At the r2SCAN level, Pd₈Cu₃ (100) (C2/m) (thickness t = 8.3 Å) shows a surface formation energy of 1.83 J m⁻².